Relaxed structures from a DFT study of one triplet O2 molecule in amorphous GeSe2

They can include metastable forms, forms that only their symmetry keeps from distorting, and reference structures, such as a clean host or a free molecule. Many lattices were held, and may come from another functional. Learned potentials proposed many of the starting structures, and made any amorphous part.

A cell of the film with one added O2 (34 Ge, 2 O and 68 Se atoms, net moment 2 μB), relaxed in r2SCAN+rVV10:
104
Lattice="14.85 -0.4396 0.6758 -0.4417 14.331 0.0771 0.707 0.0677 14.2996" pbc="T T T"
Se 12.521 0.211 0.72
Se 2.892 3.987 0.893
Se 13.367 6.027 0.873
Se 6.664 3.237 0.973
Se 0.202 9.783 0.967
Ge 4.409 2.101 1.41
Ge 12.929 8.283 1.448
Se 10.206 3.287 1.629
Se 8.506 9.632 2.119
Ge 12.211 4.447 2.28
Se 2.953 12.974 2.361
Se 14.186 3.188 2.592
Se 6.311 6.854 2.595
Ge 13.199 1.066 2.847
Ge 8.779 7.183 2.77
Ge 6.256 4.55 2.927
Se 3.119 8.498 2.939
Ge 5.207 11.937 2.928
Se 9.839 -0.09 3.114
Ge 0.796 8.943 3.092
Se 11.702 8.736 3.424
Se 1.679 1.788 3.612
Se 14.973 -0.318 3.745
Se 6.235 -0.097 3.703
Se 4.03 4.191 3.777
O 12.106 11.966 4.121
Se 7.88 3.654 4.406
Se 11.303 4.989 4.423
Se 11.467 0.978 4.478
Se 14.768 6.423 4.511
Ge 12.5 6.975 4.784
Se 0.417 10.568 4.786
Ge 7.82 13.828 4.907
Se 3.267 7.906 5.207
O 11.55 11.782 5.196
Se 3.937 11.857 5.331
Se 8.282 7.515 5.5
Se 7.932 11.508 5.513
Ge 1.115 2.168 5.928
Ge 2.439 10.03 5.917
Ge 4.384 3.714 6.07
Ge 7.704 5.249 6.123
Se 9.002 0.838 6.672
Se 5.188 1.659 6.742
Ge 5.922 11.41 6.717
Se 1.754 0.034 6.789
Se 13.637 2.298 6.768
Se 2.144 4.089 6.863
Se 12.094 7.812 6.969
Se 5.608 5.448 7.2
Ge 9.844 7.199 7.316
Se 5.742 9.145 7.313
Se 9.462 4.878 7.676
Se 2.092 10.712 8.149
Se 0.336 7.214 8.208
Se 12.558 13.107 8.201
Se 5.502 13.113 8.279
Ge 7.924 0.02 8.635
Ge 13.189 1.053 8.744
Ge 5.092 2.688 9.035
Ge 1.535 0.369 9.104
Ge 0.313 9.431 9.133
Se 9.254 8.537 9.197
Se 3.894 7.086 9.552
Ge 5.715 8.632 9.645
Se 11.197 1.914 9.683
Se 12.899 9.824 9.748
Se 7.235 1.819 9.964
Se 3.741 0.469 10.069
Se 7.562 7.166 10.066
Se 0.568 5.933 10.162
Ge 13.164 12.129 10.248
Se 8.74 12.904 10.15
Se 14.848 1.614 10.376
Se 0.532 12.752 10.379
Se 5.778 10.741 10.634
Ge 10.686 0.055 11.123
Ge 2.203 7.386 11.153
Se 12.031 6.965 11.372
Se 1.001 9.392 11.397
Se 2.371 3.514 11.62
Se 9.129 4.213 11.896
Se 5.873 4.547 11.861
Se 11.935 12.983 12.081
Ge 3.219 1.409 12.245
Se 9.385 9.75 12.43
Ge 11.12 5.155 12.629
Se 12.894 3.544 12.807
Ge 3.864 4.779 13.01
Ge 5.459 10.64 12.992
Se 3.291 11.589 12.973
Ge 11.132 8.31 13.116
Se 9.856 0.832 13.234
Se 5.354 0.931 13.319
Se 2.841 6.916 13.353
Ge 7.586 5.367 13.482
Se 1.876 0.225 13.78
Se 6.004 8.595 14.066
Se 12.697 9.784 14.114
Se 7.062 12.043 14.076
Ge 11.75 1.974 14.183
Ge 8.05 9.845 14.417
Ge 3.493 13.452 14.396
Se 10.537 6.519 14.56

A cell of the film with one added O2 (34 Ge, 2 O and 68 Se atoms, net moment 2 μB), relaxed in r2SCAN+rVV10:
104
Lattice="14.85 -0.4396 0.6758 -0.4417 14.331 0.0771 0.707 0.0677 14.2996" pbc="T T T"
Se 12.52 0.21 0.699
Se 2.898 3.997 0.869
Se 13.379 6.028 0.851
Se 6.664 3.229 0.953
Se 0.21 9.784 0.953
Ge 4.404 2.102 1.393
Ge 12.938 8.283 1.429
Se 10.21 3.293 1.602
Se 8.506 9.63 2.093
Ge 12.217 4.448 2.254
Se 2.946 12.974 2.34
Se 14.19 3.187 2.567
Se 6.312 6.852 2.57
Ge 8.78 7.181 2.747
Ge 13.196 1.068 2.826
Ge 6.258 4.548 2.903
Se 3.122 8.496 2.923
Ge 5.202 11.939 2.902
Se 9.825 -0.065 3.089
Ge 0.8 8.939 3.078
Se 11.709 8.729 3.404
Se 1.679 1.788 3.589
Se 14.968 -0.316 3.725
Se 6.227 -0.094 3.679
Se 4.032 4.19 3.754
O 12.058 12 3.989
Se 7.882 3.652 4.381
Se 11.307 4.984 4.398
Se 11.462 0.988 4.455
Se 14.774 6.416 4.492
Ge 12.506 6.967 4.764
Se 0.416 10.561 4.773
Ge 7.813 13.838 4.885
O 11.595 11.804 5.106
Se 3.271 7.903 5.191
Se 3.941 11.855 5.31
Se 8.286 7.513 5.478
Se 7.934 11.518 5.487
Ge 1.117 2.167 5.906
Ge 2.443 10.029 5.898
Ge 4.386 3.711 6.047
Ge 7.708 5.247 6.098
Se 8.997 0.847 6.649
Se 5.185 1.656 6.72
Se 13.64 2.298 6.744
Ge 5.927 11.411 6.696
Se 1.755 0.034 6.766
Se 2.146 4.089 6.84
Se 12.097 7.811 6.946
Se 5.611 5.444 7.175
Ge 9.848 7.197 7.294
Se 5.751 9.145 7.289
Se 9.466 4.875 7.65
Se 2.098 10.709 8.13
Se 0.334 7.217 8.183
Se 12.557 13.112 8.179
Se 5.503 13.114 8.259
Ge 7.922 0.027 8.612
Ge 13.19 1.057 8.722
Ge 5.089 2.689 9.011
Ge 1.536 0.37 9.08
Ge 0.312 9.433 9.11
Se 9.26 8.531 9.177
Se 3.897 7.084 9.522
Ge 5.721 8.627 9.62
Se 11.198 1.921 9.658
Se 12.899 9.827 9.726
Se 7.232 1.824 9.941
Se 3.741 0.469 10.045
Se 7.568 7.162 10.045
Se 0.572 5.934 10.135
Se 8.74 12.911 10.126
Ge 13.161 12.133 10.226
Se 14.85 1.617 10.352
Se 0.53 12.754 10.356
Se 5.77 10.736 10.608
Ge 10.686 0.062 11.1
Ge 2.208 7.387 11.123
Se 12.041 6.964 11.353
Se 1.004 9.391 11.372
Se 2.375 3.515 11.599
Se 5.879 4.55 11.835
Se 9.137 4.214 11.873
Se 11.933 12.99 12.058
Ge 3.221 1.409 12.223
Se 9.397 9.75 12.403
Ge 11.127 5.155 12.61
Se 12.9 3.543 12.784
Ge 3.87 4.782 12.984
Ge 5.463 10.637 12.968
Se 3.296 11.588 12.951
Ge 11.142 8.31 13.095
Se 9.857 0.836 13.212
Se 5.354 0.93 13.3
Se 2.848 6.919 13.323
Ge 7.591 5.358 13.463
Se 1.877 0.226 13.756
Se 6.013 8.59 14.034
Se 7.069 12.039 14.048
Se 12.703 9.785 14.098
Ge 11.755 1.974 14.16
Ge 8.058 9.841 14.386
Ge 3.492 13.451 14.375
Se 10.544 6.52 14.539

A cell of the film with one added O2 (34 Ge, 2 O and 68 Se atoms, net moment 2 μB), relaxed in r2SCAN+rVV10:
104
Lattice="14.85 -0.4396 0.6758 -0.4417 14.331 0.0771 0.707 0.0677 14.2996" pbc="T T T"
Se 2.855 4.011 0.859
Se 6.678 3.274 0.955
Se 13.379 6.15 0.958
Se 0.178 9.858 0.973
Ge 4.406 2.148 1.344
Se 10.283 3.366 1.542
Ge 12.882 8.413 1.477
Se 8.463 9.686 2.154
Ge 12.198 4.595 2.335
Se 3.437 13.222 2.405
Ge 13.062 1.159 2.601
Se 6.227 6.856 2.618
Ge 8.693 7.227 2.81
Ge 5.512 11.776 2.775
Se 14.076 3.273 2.891
Ge 6.213 4.543 2.92
Se 3.05 8.472 2.927
Ge 0.76 9.037 3.109
Se 10.789 0.897 3.309
Se 11.66 8.941 3.442
Se 1.464 1.581 3.529
Se 14.584 -0.36 3.689
Se 3.979 4.097 3.715
Se 6.626 13.872 3.701
Se 10.542 12.936 4.11
Se 7.832 3.656 4.408
Se 11.162 5.189 4.404
Se 14.656 6.583 4.638
Se 0.514 10.765 4.721
Ge 12.383 7.159 4.816
Ge 8.406 13.227 5.111
Se 3.22 7.981 5.218
Se 4.197 11.815 5.267
Se 8.056 7.547 5.485
Ge 0.974 2.025 5.855
Ge 2.509 10.174 5.869
Ge 4.297 3.579 6.005
Se 8.161 11.069 6.045
Ge 7.571 5.256 6.107
Se 13.489 2.076 6.649
Se 9.272 0.597 6.683
Se 5.191 1.554 6.659
Se 2.034 3.959 6.739
Se 1.271 14.276 6.84
Ge 5.971 11.27 6.858
Se 11.872 8.011 6.969
Se 5.438 5.385 7.118
Ge 9.649 7.292 7.296
Se 5.441 9.059 7.467
Se 9.324 4.965 7.68
O 12.79 4.973 8.122
Se 0.502 7.359 8.117
Se 2.117 10.906 8.088
Se 12.501 13.029 8.238
Se 5.58 13.084 8.304
Ge 8.035 -0.04 8.606
Ge 13.127 0.986 8.72
Ge 5.114 2.595 8.951
Ge 1.512 0.345 9.075
Ge 0.414 9.549 9.086
Se 9.089 8.637 9.18
O 12.427 4.718 9.271
Se 11.166 1.841 9.729
Se 3.901 6.912 9.681
Se 12.966 9.811 9.735
Se 7.311 1.843 9.812
Ge 5.643 8.536 9.78
Se 3.712 0.415 10.07
Se 0.459 6.048 10.065
Se 7.556 7.173 10.184
Se 14.823 1.609 10.296
Ge 13.14 12.104 10.29
Se 8.676 12.865 10.279
Se 0.503 12.78 10.43
Se 5.592 10.691 10.68
Ge 2.138 7.382 11.147
Ge 10.68 -0.002 11.178
Se 11.925 7.128 11.313
Se 1.146 9.495 11.338
Se 2.352 3.499 11.571
Se 9.088 4.261 11.901
Se 5.852 4.55 11.868
Se 11.935 12.94 12.138
Ge 3.239 1.421 12.235
Se 9.349 9.849 12.452
Se 12.862 3.765 12.642
Ge 11.049 5.305 12.562
Ge 3.813 4.79 12.974
Ge 5.423 10.652 13.047
Ge 11.109 8.426 13.119
Se 5.428 1.008 13.212
Se 3.281 11.628 13.158
Se 9.923 0.898 13.266
Se 2.742 6.898 13.352
Ge 7.539 5.403 13.488
Se 2.02 0.288 13.925
Ge 11.855 2.122 14.013
Se 5.994 8.61 14.101
Se 12.695 9.888 14.1
Se 7.052 12.071 14.111
Ge 8.037 9.867 14.436
Se 10.518 6.621 14.544
Ge 3.683 13.545 14.451
Se 13.666 0.684 14.575

A cell of the film with one added O2 (34 Ge, 2 O and 68 Se atoms, net moment 2 μB), relaxed in r2SCAN+rVV10:
104
Lattice="14.85 -0.4396 0.6758 -0.4417 14.331 0.0771 0.707 0.0677 14.2996" pbc="T T T"
Se 2.897 4.069 0.875
Se 13.388 6.138 0.947
Se 6.685 3.236 0.961
Se 0.176 9.85 0.961
O 10.278 12.386 1.08
O 9.104 12.731 1.181
Ge 4.393 2.152 1.342
Se 10.296 3.339 1.549
Ge 12.886 8.396 1.473
Se 8.463 9.604 2.163
Ge 12.221 4.573 2.321
Se 3.487 13.229 2.417
Ge 13.088 1.158 2.604
Se 6.233 6.817 2.626
Se 14.122 3.268 2.83
Ge 8.697 7.155 2.815
Ge 5.555 11.773 2.793
Ge 6.226 4.507 2.928
Se 3.066 8.47 2.902
Ge 0.775 9.031 3.092
Se 10.854 0.95 3.426
Se 11.663 8.915 3.442
Se 1.49 1.599 3.542
Se 14.622 -0.351 3.692
Se 3.996 4.071 3.732
Se 6.694 13.871 3.686
Se 7.854 3.625 4.411
Se 11.202 5.148 4.4
Se 10.676 13.065 4.423
Se 14.682 6.576 4.624
Se 0.536 10.767 4.694
Ge 12.404 7.131 4.806
Se 3.243 7.983 5.193
Ge 8.425 13.268 5.175
Se 4.218 11.819 5.272
Se 8.087 7.52 5.484
Ge 0.99 2.06 5.866
Ge 2.522 10.169 5.851
Ge 4.319 3.572 6.024
Ge 7.607 5.227 6.11
Se 8.178 11.104 6.096
Se 9.15 0.679 6.735
Se 5.187 1.543 6.695
Se 13.516 2.167 6.672
Se 2.063 3.983 6.756
Se 1.264 14.299 6.844
Ge 5.975 11.277 6.881
Se 11.916 7.932 6.983
Se 5.477 5.375 7.121
Ge 9.675 7.27 7.3
Se 5.464 9.054 7.45
Se 9.359 4.943 7.687
Se 0.418 7.325 8.117
Se 2.109 10.869 8.075
Se 12.492 13.072 8.211
Se 5.535 13.057 8.358
Ge 7.964 -0.022 8.654
Ge 13.136 1.026 8.71
Ge 5.077 2.603 8.977
Ge 1.504 0.351 9.082
Ge 0.376 9.532 9.061
Se 9.093 8.623 9.174
Se 3.875 6.902 9.633
Se 11.179 1.899 9.701
Se 12.935 9.833 9.717
Ge 5.635 8.508 9.762
Se 7.251 1.84 9.89
Se 3.701 0.42 10.083
Se 0.44 6.031 10.078
Se 7.559 7.161 10.181
Se 14.823 1.614 10.31
Ge 13.128 12.131 10.259
Se 8.682 12.891 10.272
Se 0.491 12.773 10.411
Se 5.541 10.651 10.689
Ge 10.681 0.049 11.143
Ge 2.131 7.379 11.118
Se 11.926 7.098 11.291
Se 1.128 9.487 11.308
Se 2.343 3.497 11.612
Se 9.084 4.272 11.89
Se 5.854 4.582 11.858
Se 11.928 12.981 12.106
Ge 3.239 1.417 12.255
Se 9.362 9.846 12.462
Se 12.875 3.76 12.649
Ge 11.054 5.29 12.562
Ge 3.82 4.81 12.976
Ge 11.119 8.405 13.098
Ge 5.408 10.606 13.058
Se 5.433 1.002 13.214
Se 9.908 0.956 13.215
Se 3.277 11.615 13.184
Se 2.748 6.921 13.326
Ge 7.544 5.388 13.502
Se 2.034 0.282 13.952
Ge 11.858 2.113 14.008
Se 5.999 8.56 14.097
Se 12.722 9.852 14.07
Se 7.045 12.019 14.104
Ge 8.038 9.822 14.441
Se 10.529 6.612 14.536
Ge 3.701 13.536 14.467
Se 13.646 0.651 14.585

A cell of the film with one added O2 (34 Ge, 2 O and 68 Se atoms, net moment 2 μB), relaxed in r2SCAN+rVV10:
104
Lattice="14.85 -0.4396 0.6758 -0.4417 14.331 0.0771 0.707 0.0677 14.2996" pbc="T T T"
Se 2.912 3.95 0.873
Se 13.425 6.104 0.926
Se 6.74 3.289 0.955
Se 0.222 9.789 1.01
Ge 4.498 2.117 1.367
Se 10.326 3.303 1.487
Ge 12.93 8.338 1.554
Se 8.546 9.643 2.183
Ge 12.259 4.505 2.263
Se 3.425 13.17 2.404
Ge 13.089 1.09 2.59
Se 6.313 6.848 2.68
Se 14.147 3.192 2.78
Ge 8.783 7.185 2.838
Ge 5.524 11.773 2.808
Ge 6.276 4.532 2.938
Se 3.126 8.483 2.921
Ge 0.819 8.938 3.129
Se 10.802 0.872 3.272
Se 1.483 1.544 3.557
Se 11.769 8.789 3.586
Se 4.038 4.076 3.717
Se 6.616 13.901 3.662
Se 14.584 -0.392 3.768
Se 10.521 12.9 4.038
Se 11.232 5.033 4.34
Se 7.883 3.601 4.412
Se 14.804 6.413 4.572
Se 0.486 10.605 4.788
Ge 12.525 6.927 4.856
Ge 8.393 13.215 5.055
Se 3.357 7.979 5.205
Se 4.143 11.836 5.277
Se 8.282 7.446 5.572
Ge 1.028 2.062 5.879
Ge 2.535 10.123 5.881
Se 8.066 11.034 5.894
Ge 4.366 3.587 6.012
Ge 7.654 5.177 6.139
O 11.653 10.759 6.2
Se 9.313 0.545 6.654
Se 5.258 1.562 6.674
Se 13.563 2.189 6.733
Se 2.11 3.988 6.745
Ge 5.939 11.269 6.822
Se 1.336 14.316 6.862
Se 5.502 5.411 7.086
Se 12.164 7.407 7.14
O 10.915 10.598 7.17
Ge 9.838 7.053 7.386
Se 5.55 9.031 7.44
Se 9.337 4.758 7.752
Se 2.182 10.843 8.107
Se 0.571 7.292 8.16
Se 12.613 13.099 8.241
Se 5.607 13.057 8.309
Ge 8.079 -0.086 8.58
Ge 13.221 1.038 8.772
Ge 5.19 2.584 8.968
Ge 1.58 0.346 9.105
Ge 0.467 9.499 9.101
Se 9.272 8.459 9.227
Se 11.222 1.85 9.725
Se 3.98 6.927 9.712
Se 13.032 9.8 9.686
Se 7.376 1.781 9.823
Ge 5.732 8.543 9.764
Se 3.784 0.41 10.086
Se 0.565 5.999 10.119
Se 7.599 7.11 10.164
Se 8.771 12.818 10.215
Ge 13.22 12.091 10.266
Se 14.912 1.618 10.363
Se 0.574 12.759 10.429
Se 5.742 10.684 10.699
Ge 10.737 -0.028 11.137
Ge 2.221 7.373 11.19
Se 12.083 7.09 11.409
Se 1.161 9.459 11.368
Se 2.426 3.487 11.588
Se 9.169 4.257 11.901
Se 5.918 4.501 11.884
Se 11.981 12.902 12.103
Ge 3.304 1.404 12.254
Se 9.414 9.775 12.472
Ge 11.138 5.261 12.6
Se 12.936 3.699 12.654
Ge 3.889 4.763 13.001
Ge 5.507 10.612 13.064
Se 9.957 0.846 13.223
Se 5.488 0.972 13.232
Ge 11.177 8.377 13.181
Se 3.355 11.575 13.151
Se 2.835 6.879 13.393
Ge 7.606 5.407 13.473
Se 2.068 0.238 13.907
Ge 11.901 2.032 13.987
Se 6.067 8.572 14.13
Se 7.122 12.03 14.146
Se 12.709 9.851 14.226
Ge 3.728 13.502 14.443
Ge 8.112 9.825 14.468
Se 13.682 0.562 14.574
Se 10.57 6.559 14.585

A cell of the film with one added O2 (34 Ge, 2 O and 68 Se atoms, net moment 2 μB), relaxed in r2SCAN+rVV10:
104
Lattice="14.85 -0.4396 0.6758 -0.4417 14.331 0.0771 0.707 0.0677 14.2996" pbc="T T T"
Se 13.278 6.113 0.78
Se 0.165 9.871 0.786
Se 2.831 3.987 0.92
Se 6.665 3.308 0.981
Ge 4.419 2.156 1.396
Ge 12.883 8.384 1.359
Se 10.248 3.338 1.544
Se 8.507 9.723 2.107
Ge 12.181 4.587 2.259
Se 3.442 13.253 2.421
Ge 13.038 1.159 2.624
Se 6.242 6.889 2.591
Se 3.102 8.475 2.711
Se 14.063 3.278 2.825
Ge 8.711 7.264 2.776
Ge 5.509 11.805 2.793
Ge 6.205 4.584 2.941
Ge 0.816 9.07 2.902
Se 11.679 8.967 3.327
Se 10.777 0.914 3.366
Se 1.444 1.634 3.564
Se 14.572 -0.322 3.745
Se 6.632 13.895 3.702
Se 3.974 4.17 3.758
Se 10.543 12.954 4.17
Se 11.166 5.22 4.327
Se 14.641 6.592 4.293
Se 7.807 3.666 4.429
Se 0.668 10.881 4.422
Ge 12.389 7.194 4.711
Se 3.347 8.034 5.002
Ge 8.39 13.239 5.135
Se 4.197 11.868 5.287
Se 8.037 7.55 5.451
Ge 2.532 10.167 5.732
Ge 0.971 2.091 5.892
Ge 4.293 3.643 6.045
Ge 7.566 5.269 6.124
Se 8.134 11.079 6.061
O 0.497 7.846 6.286
Se 9.225 0.616 6.703
Se 5.179 1.609 6.688
Se 13.489 2.15 6.723
Se 1.729 0.018 6.798
Se 2.027 4.032 6.764
Se 11.861 8.011 6.894
Ge 5.947 11.272 6.881
Se 5.455 5.419 7.186
Ge 9.637 7.31 7.245
O 14.638 8.409 7.217
Se 5.451 9.033 7.429
Se 9.354 4.986 7.659
Se 2.132 10.596 8.036
Se 12.528 13.034 8.23
Se 5.54 13.088 8.323
Ge 8.002 -0.048 8.623
Ge 13.133 0.989 8.755
Ge 5.115 2.635 8.984
Ge 1.518 0.395 9.113
Se 9.052 8.649 9.137
Ge 0.382 9.376 9.182
Se 15.046 6.539 9.439
Se 11.147 1.828 9.722
Se 3.793 6.95 9.741
Se 7.293 1.823 9.85
Ge 5.602 8.509 9.755
Se 12.965 9.766 9.817
Se 3.705 0.497 10.128
Se 7.539 7.163 10.139
Se 14.812 1.636 10.342
Ge 13.177 12.084 10.273
Se 8.675 12.838 10.256
Se 0.545 12.772 10.381
Se 5.566 10.67 10.646
Se 0.384 6.159 10.928
Ge 10.676 -0.029 11.165
Se 11.771 7.009 11.223
Ge 2.258 7.539 11.419
Se 1.291 9.675 11.366
Se 2.267 3.586 11.676
Se 8.994 4.166 11.95
Se 5.787 4.54 11.894
Se 11.961 12.944 12.111
Ge 3.226 1.509 12.299
Se 9.36 9.87 12.387
Se 12.769 3.688 12.644
Ge 10.951 5.226 12.564
Ge 11.06 8.369 13.032
Ge 5.462 10.678 13.022
Ge 3.795 4.837 13.06
Se 3.334 11.684 13.144
Se 9.885 0.81 13.269
Se 5.426 1.069 13.259
Ge 7.484 5.4 13.495
Se 2.97 7.033 13.581
Se 2.019 0.291 13.943
Ge 11.793 2.044 14.038
Se 12.689 9.815 13.958
Se 6.058 8.634 14.062
Se 7.084 12.106 14.072
Ge 8.079 9.911 14.393
Se 10.439 6.613 14.504
Ge 3.698 13.586 14.467
Se 13.614 0.622 14.613

A cell of the film with one added O2 (34 Ge, 2 O and 68 Se atoms, net moment 2 μB), relaxed in r2SCAN+rVV10:
104
Lattice="14.85 -0.4396 0.6758 -0.4417 14.331 0.0771 0.707 0.0677 14.2996" pbc="T T T"
Se 13.244 6.143 0.749
Se 0.144 9.907 0.796
Se 2.837 3.971 0.928
Se 6.667 3.298 0.982
Ge 4.426 2.139 1.402
Ge 12.867 8.409 1.371
Se 10.243 3.345 1.533
Se 8.504 9.721 2.111
Ge 12.181 4.596 2.233
Se 3.404 13.223 2.421
Ge 13.033 1.168 2.615
Se 6.247 6.88 2.6
Se 3.097 8.537 2.696
Se 14.07 3.285 2.766
Ge 8.715 7.262 2.776
Ge 5.492 11.805 2.816
Ge 6.212 4.575 2.944
Ge 0.804 9.094 2.904
Se 10.776 0.943 3.381
Se 11.673 8.966 3.355
Se 1.442 1.645 3.562
Se 14.565 -0.308 3.748
Se 6.607 13.911 3.698
Se 3.982 4.161 3.763
Se 14.655 6.59 4.246
Se 10.528 12.975 4.162
Se 11.181 5.206 4.313
Se 7.815 3.657 4.431
Se 0.626 10.873 4.464
Ge 12.409 7.176 4.707
Se 3.356 8.063 4.981
Ge 8.37 13.253 5.123
Se 4.173 11.888 5.298
Se 8.079 7.535 5.468
Ge 2.518 10.177 5.738
Ge 0.978 2.102 5.893
Se 8.111 11.084 6.027
Ge 4.306 3.642 6.051
Ge 7.584 5.258 6.13
O 0.559 7.68 6.295
Se 9.218 0.618 6.701
Se 5.191 1.61 6.698
Se 13.497 2.168 6.726
Se 1.734 0.026 6.795
Se 2.041 4.034 6.775
Se 11.911 7.953 6.911
Ge 5.935 11.275 6.877
Se 5.47 5.421 7.184
O 14.73 8.271 7.186
Ge 9.677 7.273 7.259
Se 5.472 9.025 7.412
Se 9.367 4.952 7.667
Se 2.162 10.543 8.054
Se 12.538 13.044 8.216
Se 5.541 13.083 8.332
Ge 8.005 -0.054 8.624
Ge 13.139 0.997 8.752
Ge 5.124 2.635 8.995
Ge 1.523 0.399 9.11
Se 9.073 8.619 9.141
Ge 0.387 9.349 9.179
Se 15.032 6.503 9.475
Se 11.151 1.828 9.719
Se 3.788 6.944 9.733
Ge 5.602 8.501 9.74
Se 12.981 9.762 9.781
Se 7.295 1.808 9.866
Se 3.708 0.501 10.128
Se 7.536 7.147 10.127
Se 8.691 12.827 10.241
Se 14.817 1.639 10.342
Ge 13.19 12.081 10.253
Se 0.554 12.769 10.367
Se 5.576 10.658 10.64
Se 0.382 6.156 10.972
Ge 10.684 -0.036 11.155
Se 11.788 7.02 11.242
Ge 2.267 7.532 11.425
Se 1.287 9.666 11.365
Se 2.258 3.58 11.691
Se 8.995 4.173 11.94
Se 5.783 4.524 11.896
Se 11.971 12.934 12.095
Ge 3.22 1.499 12.304
Se 9.346 9.868 12.385
Se 12.765 3.688 12.648
Ge 10.951 5.232 12.566
Ge 11.048 8.376 13.041
Ge 5.458 10.664 13.019
Ge 3.796 4.825 13.069
Se 3.33 11.671 13.126
Se 9.879 0.805 13.252
Se 5.417 1.052 13.268
Ge 7.481 5.394 13.493
Se 2.982 7.027 13.587
Se 2.004 0.272 13.934
Ge 11.782 2.04 14.033
Se 12.658 9.839 13.978
Se 6.058 8.625 14.068
Se 7.067 12.099 14.076
Ge 8.073 9.911 14.398
Se 10.413 6.615 14.502
Ge 3.68 13.565 14.465
Se 13.588 0.602 14.614

A cell of the film with one added O2 (34 Ge, 2 O and 68 Se atoms, net moment 2 μB), relaxed in r2SCAN+rVV10:
104
Lattice="14.85 -0.4396 0.6758 -0.4417 14.331 0.0771 0.707 0.0677 14.2996" pbc="T T T"
Se 13.279 6.191 0.841
Se -0.014 10.02 0.849
Se 2.834 4.091 0.944
Se 6.634 3.278 0.996
Ge 4.35 2.183 1.397
Ge 12.764 8.441 1.408
Se 10.227 3.384 1.549
Se 8.429 9.7 2.121
Ge 12.182 4.606 2.253
Se 3.008 9.025 2.394
Se 3.325 13.323 2.439
Ge 13.017 1.181 2.613
Se 6.225 6.851 2.643
Se 14.08 3.287 2.721
Ge 8.691 7.249 2.79
Ge 0.721 9.206 2.934
Ge 6.211 4.543 2.974
Ge 5.381 11.92 2.97
Se 10.769 0.999 3.414
Se 11.6 8.934 3.424
Se 1.418 1.638 3.564
Se 14.543 -0.31 3.734
Se 6.588 14.046 3.669
Se 3.982 4.12 3.793
Se 10.483 13.026 4.188
Se 7.845 3.637 4.44
Se 11.239 5.173 4.369
Se 14.737 6.672 4.393
Se 3.804 8.552 4.55
Ge 12.445 7.161 4.741
Se 0.459 10.82 4.658
Ge 8.312 13.335 5.111
Se 4.065 12.174 5.371
Se 8.127 7.51 5.508
Ge 2.536 10.287 5.665
Ge 0.96 2.041 5.897
Se 7.984 11.144 5.933
Ge 4.318 3.593 6.075
Ge 7.637 5.224 6.155
O 1.617 7.386 6.442
Se 9.199 0.646 6.735
Se 5.196 1.562 6.734
Se 13.49 2.173 6.722
O 2.684 6.821 6.687
Se 2.052 3.915 6.845
Ge 5.845 11.375 6.85
Se 11.984 7.937 6.944
Se 1.23 14.29 6.881
Se 5.529 5.353 7.22
Ge 9.733 7.262 7.295
Se 5.438 9.08 7.301
Se 9.43 4.936 7.69
Se 2.187 10.412 8.023
Se 12.457 13.07 8.217
Se 5.526 13.091 8.427
Ge 7.984 -0.023 8.656
Ge 13.092 1.018 8.748
Ge 5.095 2.63 9.011
Ge 1.473 0.383 9.11
Se 9.049 8.627 9.136
Ge 0.277 9.382 9.102
Se 14.78 6.588 9.331
Ge 5.503 8.5 9.64
Se 11.114 1.858 9.731
Se 3.726 6.897 9.651
Se 12.883 9.806 9.746
Se 7.259 1.824 9.912
Se 7.455 7.169 10.048
Se 3.653 0.491 10.132
Ge 13.12 12.113 10.249
Se 14.772 1.626 10.348
Se 0.495 12.745 10.344
Se 8.665 12.852 10.264
Se 5.417 10.622 10.619
Ge 10.648 -0.003 11.176
Se 11.734 7.046 11.252
Ge 2.152 7.493 11.291
Se 1.206 9.643 11.274
Se 15.116 5.694 11.461
Se 2.224 3.579 11.687
Se 8.953 4.21 11.94
Se 5.746 4.575 11.898
Se 11.933 12.96 12.109
Ge 3.167 1.496 12.297
Se 9.27 9.865 12.389
Ge 10.917 5.251 12.574
Se 12.735 3.71 12.659
Ge 10.978 8.39 13.049
Ge 5.378 10.613 13.01
Ge 3.744 4.859 13.051
Se 3.261 11.648 13.169
Se 9.836 0.843 13.266
Se 5.363 1.07 13.258
Ge 7.443 5.4 13.52
Se 2.855 7.055 13.472
Se 1.958 0.279 13.934
Ge 11.747 2.067 14.047
Se 6.016 8.57 14.033
Se 12.567 9.859 14.004
Se 6.976 12.058 14.056
Ge 7.998 9.893 14.405
Se 10.404 6.619 14.524
Ge 3.64 13.575 14.466
Se 13.536 0.603 14.619
